DFT results

Task: estimate the HSE06 on r2SCAN geometries result for an O atom (bonded to 1 In, 1 Ga and 1 Zn; 3.29 Å from the defect) at an O vacancy holding one H (charge -1; as H on metal; the missing O was bonded to 2 In and 2 Zn; nearest metals Zn at 1.9 Å, In at 2.0 Å, In at 2.5 Å, Zn at 2.8 Å and In at 3.5 Å) in a-InGaZnO$_4$ (cooling rate 270 K/ps) (remark: such values missed their lab check; a learned potential made the glass; metals trap two of the electrons, and in HSE06 such forms are almost never as stable as charge +1; includes a lasting rearrangement of the glass).
Answer: quadrupole coupling C_Q of ¹⁷O 5.40 MHz